Compound; Symmetry; Method; Remark; Energy of mixing from CuGaTe2 and CuAlTe2 in the P3m1 structure [meV/atom]
Cu3AlGa2Te6; P31m, trigonal; OFR2; doubtful: it includes the strain energy of another functional's geometry; -0.360